According to MACE-MPA-0 (machine-learned potential), Ag2Sb2Se3S3 in Cm, No. 8 has a Γ-point frequency of the computational cell's topmost phonon branch of 318.2 1/cm.
According to PBEsol+U+D4, GdAlO3 in R-3c has a maximum local spin moment of 6.852 Bohr magnetons. When GdAlO3 (Pnma) is measured, the ordered moment is 6.1 μB (for Gd, below 0.83 of the Néel temperature, neutron diffraction).